First-principles data

crystal  symmetry  case  functional  remark  result  experimental value
MoZrTaTe6  -  nanosheet  WC  -  density of states within about 0.2 eV of the Fermi energy 0.609 states/eV per atom; electron spin polarization in an energy window around EF -12.91 %; largest local spin magnetic moment μ_spin 0.221 μB  -
PtPdSi2  No. 26  (001)-plane biaxial strain: +3%  PBE  -  density of states within about 0.2 eV of the Fermi energy 0.274 states/eV per atom  -
ScTaO4  P-4m2  at 10 GPa  B3LYP  -  computed direct band gap 4.955 eV  -
wurtzite zinc monoselenide  No. 186  (10-10)-plane biaxial strain: +1.2%  PBE  -  length of lattice vector c 6.732 angstrom; ρ 4.999 g cm⁻³; mean nearest-neighbour distance 2.486 angstrom; shortest bond length from Se to its first coordination sphere 2.486 angstrom; longest Se–neighbour distance in the first coordination sphere 2.510 angstrom; strain perpendicular to the (10-10) plane -0.905 %  unstrained ZnSe (wurtzite, P63mc): a = 3.98, c = 6.53 Å, density 5.26 g/cm³ (300 K)
HfNbTi2Si4  Pmm2  at 12 GPa  PET-MAD-S 1.6 (machine-learned potential)  -  V/N 14.5 Å^3/atom  -
Y6GaAlN8  No. 156  -  MACE-MPA-0 (machine-learned potential)  -  lowest zone-center optical phonon frequency (negative if imaginary) 39.74 cm⁻¹  -
NaMgBO3  No. 15  under uniaxial strain of -0.5% in the [100] direction  GLLB-SC  doubtful  directionally averaged hole effective mass (harmonic mean) 1.849 m_e  -
B2NAs  P-4m2  -  MACE-MPA-0 (machine-learned potential)  doubtful: it relaxed to a cell whose proportions differ from the given one's by over 8%  V/N 9.7 Å^3/atom  -
HfTiTaN3  No. 164  P-3m1 ordering, 33% unlike pairs  LDA  -  enthalpy of formation -1.84 eV/atom  -
Zr3CN2  No. 71  +2.4% shear, axes [001] and [010]  PBEsol  -  density of states within about 0.2 eV of the Fermi energy 0.284 states/eV per atom; strain energy per atom 3.285 meV per atom; σ_shear 3.598 GPa  -
HfTi4N5  No. 71  pressurized to 16 GPa  revTPSS  -  density of states within about 0.2 eV of the Fermi energy 0.375 states/eV per atom  -
Mg2SnPBr3  No. 123  -  SevenNet-l3i5 (machine-learned potential)  -  V/N 25.7 Å^3/atom  -
TaWN2  No. 156  (0001)-plane biaxial strain: +4.5%  PBE  -  lattice constant a 3.202 angstrom; length of lattice vector c 5.939 angstrom; ρ 12.37 g cm⁻³; mean nearest-neighbour distance 1.973 angstrom; shortest bond length from Ta to its first coordination sphere 1.981 angstrom; longest Ta–neighbour distance in the first coordination sphere 2.081 angstrom  -
Sn2GeSiO8  No. 160  -  LAK  -  electron effective mass 0.42 m_e  -
8H-zinc monosulfide  -  (0001)-plane biaxial strain: +1.6%  r2SCAN  -  lattice constant a 3.870 angstrom; length of lattice vector c 24.67 angstrom; ρ 4.045 g cm⁻³; mean nearest-neighbour distance 2.338 angstrom; shortest bond length from Zn to its first coordination sphere 2.337 angstrom; longest Zn–neighbour distance in the first coordination sphere 2.357 angstrom  unstrained ZnS (8H, P63mc): a = 3.82, c = 24.96 Å; unstrained ZnS (hexagonal, P63mc): density 4.09 g/cm³
Ca2ZnN2  No. 139  (001)-plane biaxial strain: +1.6%  GLLB-SC  -  directionally averaged hole effective mass (harmonic mean) 0.794 m_e  -
Hf2ZrV  Imm2  +1% biaxial strain in the (001) plane, other dimensions held  PBE  -  mean nearest-neighbour distance 2.830 angstrom; shortest bond length from Hf to its first coordination sphere 2.810 angstrom; longest Hf–neighbour distance in the first coordination sphere 3.551 angstrom  -
ScAl2GaO6  No. 146  -  GW (G0W0@PBE)  -  computed band gap 6.68 eV  -
TiSeTe  No. 187  (0001)-plane biaxial strain: +1.5%  rev-vdW-DF2  -  strain perpendicular to the (0001) plane -1.125 %  -
Cr3FeSi4  No. 146  (0001)-plane biaxial strain: +2.4%  PBE  -  lattice constant a 6.633 angstrom; length of lattice vector c 7.734 angstrom; ρ 5.480 g cm⁻³; mean nearest-neighbour distance 2.328 angstrom; shortest bond length from Si to its first coordination sphere 2.226 angstrom; longest Si–neighbour distance in the first coordination sphere 2.930 angstrom  -
B-ditantalum pentoxide  -  -  HSE06  -  computed band gap 4.52 eV  Ta2O5 (phase not stated): band gap 4.0 eV (approximate)
K2ClI  No. 166  -  RPBE  -  enthalpy of formation -1.74 eV/atom  -
In4Sb3P  No. 215  -  PET-OMAD-S (machine-learned potential)  -  Voigt–Reuss–Hill shear modulus 19.69 GPa; modulus of elasticity (Hill average) 51.86 GPa; stiffness matrix element C11 64.35 GPa; stiffness matrix element C12 38.63 GPa; stiffness matrix element C44 26.21 GPa; Poisson's ratio (Voigt–Reuss–Hill average) 0.317  -
Ca2SbTaO6  No. 87  -  r2SCAN  -  computed direct band gap 1.900 eV  -
InAlPAs  No. 160  -  PBE  -  V/N 24.8 Å^3/atom  -
W5Mo2C7  Cm  -  vdW-DF-cx  -  computed band gap 0.00 eV  -
Na3AgO  No. 221  -  LDA  doubtful: the gap is so narrow that the bands may be inverted  electron effective mass 0.17 m_e  -
nevskite (BiSe)  P-3m1  -1.5% biaxial strain in the (0001) plane  PBE+D3(BJ)  doubtful  strain energy per atom 3.227 meV per atom  -
Ca2TiPbO6  No. 225  -  WC  -  electron effective mass 0.37 m_e  -
SnO (tin(II) oxide)  No. 36  pressurized to 0.5 GPa  PBE+D3(BJ)  -  electron effective mass 0.26 m_e  -
Ba2ScTaO6  P4/mmm  +0.5% biaxial strain in the (110) plane  PBE  without LO-TO splitting  top zone-centre optical mode 706 cm⁻¹  -
Ga3As2Sb  No. 119  -  PBE  -  compression modulus 56 GPa  -